Computed values

According to RPA@r2SCAN, V2NiSi2 in Immm, No. 71 has a ΔE_f of -0.46 eV per atom. According to PET-OMat-S (machine-learned potential), Pt2NiCuAl2 in R3m, No. 160 (+6.75% shear, axes [1-100] and [11-20]) (remark: without LO-TO splitting) has a highest optical phonon frequency at Γ of 318 1/cm. According to r²SCAN, Al3GaS6 in P1 (remark: doubtful) has an effective mass of electrons of 0.46 m₀. At the HSE06+BSE level, RbLaO2 in P63/mmc, No. 194 (remark: doubtful) shows a ground-state direct-exciton binding energy of 0.682 eV and a refractive index at 589 nm including excitonic effects of 1.962.